BaCuCrTe₃ (0 1 0) surface (P2₁/m), film 6.3 angstroms in thickness by r2SCAN+rVV10 → work function φ 3.90 eV
Rh₂Pt (1 0 0) surface (I4/mmm), film 8.1 angstroms in thickness by LDA → work function φ 5.26 eV